Computed values

* InIrY$_{2}$ (P4/mmm): r²SCAN+SOC (remark: doubtful) near-Fermi-level density of states (DOS, window half-width ≈ 0.2 eV) 0.429 states/eV per atom
* AlCoCu$_{3}$ (I4mm): r2SCAN near-Fermi-level density of states (DOS, window half-width ≈ 0.2 eV) 0.353 states/eV per atom, spin polarization P close to the Fermi level -22.95 %, maximum atom-resolved spin moment 1.987 Bohr magnetons
* Mg3RuRh2Sn3 (P-62m), (10-10) surface, 13.0 Å film: HSE06 near-Fermi-level density of states (DOS, window half-width ≈ 0.2 eV) 0.389 states/eV per atom
* NbMo2 (I4/mmm), (001) surface, 19.1 Å film: LDA near-Fermi-level density of states (DOS, window half-width ≈ 0.2 eV) 1.051 states/eV per atom
* C$_{2}$Hf$_{4}$SeSn (P-6m2), (11-20) face, thickness t = 5.0 Å: HSE06 near-Fermi-level density of states (DOS, window half-width ≈ 0.2 eV) 0.488 states/eV per atom
* MgNbZn2 (P4/mmm): r2SCAN near-Fermi-level density of states (DOS, window half-width ≈ 0.2 eV) 0.291 states/eV per atom, average band velocity magnitude at E$_{F}$ 5.806 10⁵ m/s
* Mo$_{4}$Nb$_{5}$W (P4/mmm), (101) face, thickness t = 12.5 Å: r²SCAN+SOC (remark: doubtful) near-Fermi-level density of states (DOS, window half-width ≈ 0.2 eV) 0.854 states/eV per atom
* CaC2-type yttrium dicarbide, (001) face, thickness t = 15.4 Å: HSE06 near-Fermi-level density of states (DOS, window half-width ≈ 0.2 eV) 0.277 states/eV per atom
* AsTe$_{3}$Y$_{4}$ (I4/mmm), (100) face, thickness t = 9.0 Å: r2SCAN (remark: doubtful) near-Fermi-level density of states (DOS, window half-width ≈ 0.2 eV) 0.438 states/eV per atom
* HfPdCuIn (F-43m), (110) surface, 11.3 Å film: r2SCAN near-Fermi-level density of states (DOS, window half-width ≈ 0.2 eV) 0.508 states/eV per atom
* AgAlCu (I4mm), (100) face, thickness t = 6.3 Å: LDA near-Fermi-level density of states (DOS, window half-width ≈ 0.2 eV) 0.411 states/eV per atom
* CoRh$_{2}$Ru (R-3m): r2SCAN near-Fermi-level density of states (DOS, window half-width ≈ 0.2 eV) 1.113 states/eV per atom, average band velocity magnitude at E$_{F}$ 4.478 10⁵ m/s, spin polarization P close to the Fermi level -19.29 %, G$_{H}$ 86.41 GPa, Young's modulus (Voigt–Reuss–Hill average) 233.5 GPa, elastic stiffness coefficient c$_{11}$ 485.9 GPa
* CoCu$_{2}$RuTi$_{4}$ (P4mm): r2SCAN near-Fermi-level density of states (DOS, window half-width ≈ 0.2 eV) 0.715 states/eV per atom, spin polarization P close to the Fermi level -0.45 %, maximum atom-resolved spin moment 1.646 Bohr magnetons
* AlGaInSb$_{3}$ (Amm2), (010) face, thickness t = 8.7 Å: r2SCAN near-Fermi-level density of states (DOS, window half-width ≈ 0.2 eV) 0.291 states/eV per atom
* Ta2Nb (P-3m1), (10-10) surface, 12.0 Å film: SCAN near-Fermi-level density of states (DOS, window half-width ≈ 0.2 eV) 1.384 states/eV per atom
* Ni$_{3}$Pt (I4/mmm), (100) face, thickness t = 3.6 Å: PBEsol+SOC near-Fermi-level density of states (DOS, window half-width ≈ 0.2 eV) 1.805 states/eV per atom, maximum atom-resolved spin moment 0.782 Bohr magnetons, largest magnitude of the atomic orbital moment μ$_{L}$ 0.090 Bohr magnetons
* Hf2PdGe2 (P4/mbm): HSE06 near-Fermi-level density of states (DOS, window half-width ≈ 0.2 eV) 0.305 states/eV per atom
* Ag13In2 (P-1), (100) surface, 9.9 Å film: r2SCAN near-Fermi-level density of states (DOS, window half-width ≈ 0.2 eV) 0.273 states/eV per atom
* Mo$_{2}$Ru$_{5}$ (R-3m): EV93 near-Fermi-level density of states (DOS, window half-width ≈ 0.2 eV) 1.175 states/eV per atom
* IrSe$_{4}$Sn (C2/m), 2D slab, 2-layer stack: HSE06+D3(BJ) near-Fermi-level density of states (DOS, window half-width ≈ 0.2 eV) 0.434 states/eV per atom
* Ba$_{2}$Pt, thin (11-20)-oriented layer, ~9 Å thick, outermost Pt replaced by Cu: PBEsol (remark: doubtful) near-Fermi-level density of states (DOS, window half-width ≈ 0.2 eV) 0.933 states/eV per atom
* Mg5IrPd4 (P4/mmm), (101) surface, 9.3 Å film: BEEF-vdW near-Fermi-level density of states (DOS, window half-width ≈ 0.2 eV) 0.399 states/eV per atom
* C$_{4}$MoTa$_{4}$ (I4/m), (100) face, thickness t = 13.8 Å: r2SCAN near-Fermi-level density of states (DOS, window half-width ≈ 0.2 eV) 0.354 states/eV per atom
* GeNiTa (Pnma), (100) face, thickness t = 12.4 Å: HSE06 near-Fermi-level density of states (DOS, window half-width ≈ 0.2 eV) 0.588 states/eV per atom